DFT results

Q: What does DFT-HSE06 give for a (110) thin film of indium telluride (In2Te) (around 12 angstroms thick, outermost indium swapped out for silver) (remark: doubtful: this k-mesh is coarse for a metal)?
A: The WF is 4.4 eV.

Q: What does MACE-MPA-0 (machine-learned potential) give for tantalum tungsten nitride (Ta3WN4) in C2?
A: The bulk modulus B0 is 315 GPa.